PBEsol on HSE06 geometries predicts that Y on Al's site next to Zr on Al's site in wurtzite AlN (P63mc) (charge -1, spin 1, about Cs symmetry, nucleus: Al with 4 N at 1.83 to 1.90 Å, 3.2 Å from the atom with the most spin, mean of 2 alike) (remark: sensitive to the k-mesh; the isotropic part lacks core polarization) has a ²⁷Al Fermi contact coupling A$_{iso}$ of 13.8 MHz and a ²⁷Al anisotropic hyperfine constant b (A∥ = a + 2b) of 0.79 MHz.